Computed values

Within DD-PBE0 on HSE06 geometries, Ca on Hf's site next to Si on Hf's site in monoclinic HfO2 (P21/c) (charge -1, spin 1/2, about C1 symmetry) (remark: this charge is never the stable one) is found to have a net unpaired spin on all calcium atoms combined of 0.00 electrons, a net unpaired spin on all hafnium atoms combined of -0.02 electrons, a net unpaired spin on all oxygen atoms combined of 1.02 electrons and a net unpaired spin on all silicon atoms combined of 0.00 electrons.